Calculated properties

| Compound | Symmetry | System | Theory | Mean nearest-neighbour distance [Å] | Film thickness measured between the outermost atomic centers [Å] | Minimum atomic pair distance r_min [Å] |
|---|---|---|---|---|---|---|
| Zn₃AuCa(100) surface | I4mm, no. 107 | 6.1 Å film | r2SCAN meta-GGA | 2.622 | 4.156 | 2.475 |